First-principles data

Calculations on tetragonal Ba2Br2CrSe2 (I4/mmm, no. 139) with r2SCAN+rVV10 yield an energy separation between the highest and second-highest valence bands at the VBM k-point of 0.18 eV, a minimum interband spacing to the next-higher band over near-edge electron states of 0.98 eV and a smallest energy separation to the next band among states near the valence band maximum of 0.00 eV. With r²SCAN, we obtain for cubic zirconium niobium oxide Zr3NbO (Pm-3m, no. 221) a heat of formation of -1.12 eV/atom. Calculations on orthorhombic CsIMoO6 (Pna21, no. 33) with r²SCAN yield a magnetic moment per atom of 0.00 Bohr magnetons per atom. Calculations on trigonal strontium gallium arsenide SrGa4As4 (P-3m1, no. 164) with HSE06 yield a magnetic moment per atom of 0.00 Bohr magnetons per atom. With r²SCAN, we obtain for Li2TiNb3N6 (Pmm2) a magnetic moment per atom of 0.00 Bohr magnetons per atom. With HSE06, we obtain for tetragonal lithium cadmium oxide Li2CdO2 (P-4m2, no. 115) a theoretical energy band gap of 3.06 eV. Calculations on hexagonal tantalum molybdenum sulfide Ta2MoS6 (P-62m, no. 189) with r²SCAN yield a magnetic moment per atom of 0.00 Bohr magnetons per atom. With r2SCAN+rVV10, we obtain for tetragonal rubidium platinum hydride RbPtH (P4/mmm, no. 123) a density ρ of 7.52 g cm⁻³, a decomposition energy ΔEd (compound minus competing phases) of 269 meV per atom and a crystal binding energy relative to isolated atoms of 3.17 eV/atom.